Computed values

Calculations on Ca migration by the interstitial mechanism in wurtzite BeO (space group P63mc) (path: the lowest for long-range travel within one plane, charge +2) with r2SCAN (remark: depends on the cell's size; a rival form or path lies close; not checked against measurements) yield a migration barrier at a hydrostatic volumetric strain of -1.5% of 1.931 eV, a migration barrier at a hydrostatic volumetric strain of +1.5% of 1.933 eV, a diffusion barrier at -2% equibiaxial strain in the (001) plane of 1.471 eV, a diffusion barrier for the most favourable orientation under uniaxial [100] loading, strain -1% of 1.861 eV and a diffusion barrier for the most favourable orientation under uniaxial [100] loading, strain +1% of 2.014 eV. Calculations on diffusion of interstitial Ge in rhombohedral perovskite lanthanum aluminate (path: the lowest for long-range travel along one line, charge +4) with r2SCAN (remark: rough, as the host's stress is far from linear; a rival form or path lies close; not checked against measurements) yield a migration barrier at a hydrostatic volumetric strain of -1.5% of 1.536 eV, a migration barrier at a hydrostatic volumetric strain of +1.5% of 1.340 eV and a diffusion barrier at +2% equibiaxial strain in the (001) plane of 1.251 eV. Calculations on diffusion of the Se_Si-V_Si complex in 3C-silicon carbide (path: the lowest for long-range travel, charge +1) with r2SCAN (remark: not checked against measurements) yield a migration barrier at a hydrostatic volumetric strain of -1.5% of 6.371 eV, a migration barrier at a hydrostatic volumetric strain of +1.5% of 5.930 eV, a migration energy at -2% biaxial strain in the (001) plane for the most favorable orientation of 6.517 eV, a migration energy at +2% biaxial strain in the (001) plane for the most favorable orientation of 5.611 eV, a diffusion barrier for the most favourable orientation under uniaxial [110] loading, strain -1% of 6.313 eV and a diffusion barrier for the most favourable orientation under uniaxial [110] loading, strain +1% of 6.060 eV. Calculations on diffusion of the Nb_Au-V_Au complex in Au (gold) (path: the lowest for long-range travel) with PBEsol (remark: this method missed its lab check) yield a migration barrier at a hydrostatic volumetric strain of -1.5% of 1.785 eV, a migration barrier at a hydrostatic volumetric strain of +1.5% of 1.692 eV, a migration energy at -2% biaxial strain in the (111) plane for the most favorable orientation of 1.792 eV, a migration energy at +2% biaxial strain in the (111) plane for the most favorable orientation of 1.751 eV, a diffusion barrier for the most favourable orientation under uniaxial [100] loading, strain -1% of 1.711 eV and a diffusion barrier for the most favourable orientation under uniaxial [100] loading, strain +1% of 1.672 eV. Calculations on diffusion of interstitial Pd in zircon-type hafnium silicate (path: the lowest for long-range travel along one line, charge 0) with r2SCAN (remark: not checked against measurements) yield a migration barrier at a hydrostatic volumetric strain of -1.5% of 0.093 eV, a migration barrier at a hydrostatic volumetric strain of +1.5% of 0.111 eV, a diffusion barrier at -2% equibiaxial strain in the (001) plane of 0.093 eV, a diffusion barrier at +2% equibiaxial strain in the (001) plane of 0.097 eV, a diffusion barrier for the most favourable orientation under uniaxial [100] loading, strain -1% of 0.122 eV and a diffusion barrier for the most favourable orientation under uniaxial [100] loading, strain +1% of 0.122 eV. With r2SCAN, we obtain for diffusion of interstitial Cl in α-quartz germanium dioxide (space group No. 152) (path: the lowest for long-range travel along one line, charge +1) (remark: not checked against measurements) a migration barrier at a hydrostatic volumetric strain of -1.5% of 1.016 eV, a migration barrier at a hydrostatic volumetric strain of +1.5% of 0.937 eV, a diffusion barrier at -2% equibiaxial strain in the (001) plane of 1.072 eV, a diffusion barrier at +2% equibiaxial strain in the (001) plane of 0.884 eV, a diffusion barrier for the most favourable orientation under uniaxial [100] loading, strain -1% of 0.973 eV and a diffusion barrier for the most favourable orientation under uniaxial [100] loading, strain +1% of 0.927 eV. Calculations on S migration by the interstitial mechanism in zinc-blende GaP (space group F-43m) (path: the lowest for long-range travel, charge 0) with r2SCAN (remark: not checked against measurements) yield a migration barrier at a hydrostatic volumetric strain of -1.5% of 0.871 eV, a migration barrier at a hydrostatic volumetric strain of +1.5% of 0.830 eV, a migration energy at -2% biaxial strain in the (001) plane for the most favorable orientation of 0.829 eV, a migration energy at +2% biaxial strain in the (001) plane for the most favorable orientation of 0.789 eV, a diffusion barrier for the most favourable orientation under uniaxial [110] loading, strain -1% of 0.850 eV and a diffusion barrier for the most favourable orientation under uniaxial [110] loading, strain +1% of 0.883 eV. With RPBE, we obtain for Re migration by the vacancy mechanism in Ni (space group Fm-3m) (path: the lowest for long-range travel, on Ni's site, paired with a vacancy of Ni) (remark: a rival form or path lies close; this method missed its lab check) a migration barrier at a hydrostatic volumetric strain of -1.5% of 1.654 eV, a migration barrier at a hydrostatic volumetric strain of +1.5% of 1.651 eV, a migration energy at -2% biaxial strain in the (111) plane for the most favorable orientation of 1.602 eV, a migration energy at +2% biaxial strain in the (111) plane for the most favorable orientation of 1.593 eV, a diffusion barrier for the most favourable orientation under uniaxial [100] loading, strain -1% of 1.608 eV and a diffusion barrier for the most favourable orientation under uniaxial [100] loading, strain +1% of 1.568 eV.